DFT (PBEsol) predicts that Cu3ScAl2O6 (C2/m, #12) (remark: doubtful) has a hole mass (harmonic mean over directions) of 3.433 m_e.
DFT (PBEsol) predicts that Cs3RbPd2TeSe3 (P1, #1) has a hole mass (harmonic mean over directions) of 1.115 m_e, a shear modulus (Hill average) of 9.54 GPa, a Young's modulus (Hill average) of 25.60 GPa, a highest zone-centre vibration of the computed cell of 223.8 cm⁻¹, an energy of mixing from Cs3RbPd2Te4 and Cs3RbPd2Se4 in the C2 structure of 8.268 meV/atom and a Poisson's ratio (Hill average) of 0.341.
r2SCAN+D3(BJ) gives Ac2NTeI (C2/m, #12) a hole mass (harmonic mean over directions) of 0.905 m_e.
r2SCAN+D3(BJ)-ATM gives SrCaTi2N4 (P4mm) a hole mass (harmonic mean over directions) of 0.441 m_e.
DFT (PBEsol) predicts that Au2AsPO8 (C2, #5) has a hole mass (harmonic mean over directions) of 2.260 m_e, a shear modulus (Hill average) of 14.77 GPa, a Young's modulus (Hill average) of 37.60 GPa, a highest zone-centre vibration of the computed cell of 1011 cm⁻¹, an energy of mixing from AuPO4 and AuAsO4 in the C2/c structure of 4.190 meV/atom and a Poisson's ratio (Hill average) of 0.273.
r2SCAN meta-GGA predicts that Cs2Be2Br3Cl3 (P1, #1) (remark: doubtful) has a hole mass (harmonic mean over directions) of 4.616 m_e.
LAK predicts that Li2Na2SeTe (P4mm, #99) (remark: doubtful) has a hole mass (harmonic mean over directions) of 0.676 m_e.
DFT (PBEsol) predicts that K2Na2STe (P4mm) (remark: doubtful) has a hole mass (harmonic mean over directions) of 0.747 m_e.
r2SCAN meta-GGA predicts that InAl3P3Sb (Pmm2, #25) (remark: doubtful) has a hole mass (harmonic mean over directions) of 0.288 m_e.
SCAN predicts that CsYSe2 (R3m, #160) has a hole mass (harmonic mean over directions) of 0.573 m_e.
r2SCAN meta-GGA predicts that Sr3Se2Te (P-3m1, #164) has a hole mass (harmonic mean over directions) of 0.499 m_e.
DFT (PBEsol) predicts that BaMg2SeS2 (Immm, #71) (remark: doubtful) has a hole mass (harmonic mean over directions) of 0.437 m_e.